Computed values

[r²SCAN] Co6Cu(001) surface (C2/m), 14.7-Å-thick slab: mean density of states in a window of roughly ±0.2 eV centred on EF = 0.768 states/eV per atom, spin polarization ratio near the Fermi energy = -64.61 %, largest single-site spin moment (m_max) = 2.063 μ_B
[HSE06+D3] NaTaBr6 (C2/m), 2D form, 2L (remark: doubtful): direction-averaged hole mass mh (harmonic mean) = 2.276 m_0
[LDA] Mg3HfPd4 (P4/mmm): mean density of states in a window of roughly ±0.4 eV centred on EF = 0.501 states/eV per atom
[r²SCAN] In2GaAl4As7 (R3m), neutral In vacancy (site 1 of 2), 42-atom cell (remark: doubtful: the moment doesn't fit the electron count, so bands are partly filled on this k-mesh): calculated maximum bandgap in the neighbourhood of the Fermi energy = 0.251 eV, calculated HOMO-LUMO gap = 0.000 eV
[r²SCAN] Ag4SiSe4 (Cm), Co substituting for Ag (site 2 of 3), 1 in 16: substitutional energy = 0.92 eV
[PET-MAD-S 1.6 (machine-learned potential)] RuB2 (ruthenium diboride) (Pmmn), niobium at the ruthenium position (Nb(Ru)), 1 out of 8: substitutional energy = 0.51 eV
[vdW-DF-cx] LaAuGe (P-6m2), indium at the germanium position (In(Ge)), 1 out of 12: mean density of states in a window of roughly ±0.4 eV centred on EF = 0.657 states/eV per atom
[PET-OMAD-S (machine-learned potential)] WGeSi (Fmm2): atomic volume = 14.1 Å³/atom
[HSE06] Sr4RhAg(110) surface (C2/c), 14.3-Å-thick slab: mean density of states in a window of roughly ±0.2 eV centred on EF = 0.567 states/eV per atom
[r2SCAN+D3(BJ)+SOC] BaRhPdSb2(100) surface (P4/nmm), 4.7-Å-thick slab (remark: doubtful: it includes the strain energy of another functional's geometry): surface formation energy = 0.83 J/m²
[r²SCAN] Mg5Zn (R32), (10-10) surface, 6.2 Å film: workfunction = 3.47 eV
[r²SCAN] SrTiF6 (strontium hexafluorotitanate), (110) surface slab, ca. 9 Å thick, in the ordered crystal's own setting: EA = 4.80 eV
[r2SCAN+rVV10] CoO8Cl2 (R-3): atomic volume = 12.5 Å³/atom
[r2SCAN+D3(BJ)] MgZn6Ga2(010) surface (Immm), 7.4-Å-thick slab: workfunction = 4.32 eV
[r²SCAN] RuSn4 (Ccce) (remark: doubtful): mean density of states in a window of roughly ±0.2 eV centred on EF = 0.469 states/eV per atom
[PET-MAD-S 1.6 (machine-learned potential)] Y4SnPTe2 (P2/m), sulfur at the tellurium position (S(Te)) (site 1 of 2), 1 out of 8: substitutional energy = -0.48 eV
[HISS] CdZn3Se2Te2(010) surface (Cm), 4.2-Å-thick slab: valence band maximum below the vacuum level = 6.63 eV
[r²SCAN] Hf3Zr2N4 (C2/m): lattice constant a = 10.62 Å, cell length b = 3.205 Å, lattice parameter c = 7.938 Å, lattice parameter β (conventional cell) = 119.1 °
[PBEsol+DMFT] WV2O6 (P4_2/mnm): largest persistent d-electron local moment in the paramagnet = 1.908 μ_B, maximum short-time (τ = 0) d-shell moment = 2.153 μ_B
[r²SCAN] Pd8InSn2(001) surface (Immm), 6.1-Å-thick slab: mean nearest-neighbor separation = 2.684 Å, geometric slab thickness excluding atomic radii = 4.236 Å, shortest interatomic contact = 2.639 Å
[HSE06] MgSn2As2(11-20) surface (R-3m), 4.0-Å-thick slab: calculated VBM–CBM gap = 0.29 eV
[PBEsol] Ca4Ag2Ga (R-3m), (10-11) surface, 13.1 Å film: mean density of states in a window of roughly ±0.2 eV centred on EF = 0.582 states/eV per atom
[WC] Fe3In(10-10) surface (P6_3/mmc), 9.3-Å-thick slab (remark: doubtful: it includes the strain energy of another functional's geometry): surface formation energy = 1.89 J/m²
[r²SCAN] Co3Si (P6_3/mmc), molybdenum at the cobalt position (Mo(Co)), 1 out of 18: mean density of states in a window of roughly ±0.4 eV centred on EF = 1.027 states/eV per atom